With SevenNet-l3i5 (machine-learned potential), we obtain for LiRbGeF6 (space group P312) a Hill shear modulus of 14.04 GPa, a VRH Young's modulus of 36.22 GPa, an elastic tensor component C11 of 52.18 GPa, an elastic tensor component C12 of 21.66 GPa, an elastic tensor component C13 of 17.00 GPa and an elastic tensor component C33 of 44.31 GPa.

With r2SCAN+rVV10, we obtain for Fe substituting for Pd in Pd2AgZn (space group Fm-3m) (1 in 16) a density of electronic states g(E) within roughly 0.4 eV on either side of the Fermi level of 0.266 states/eV per atom, a degree of spin polarisation around EF of -9.58 %, a total spin moment ms of the cell of 2.819 Bohr magnetons and a maximum local spin moment of 3.157 Bohr magnetons.

Calculations on TcRb2Br2I4 (space group C2/m) with HSE (remark: doubtful: it includes the strain energy of another functional's geometry) yield a formation enthalpy of -0.89 eV atom⁻¹.

With HSE, we obtain for the (11-20) face of PtBa2Si (space group R3m) (8.6 Å thick film) a density of electronic states g(E) within roughly 0.2 eV on either side of the Fermi level of 0.798 states/eV per atom.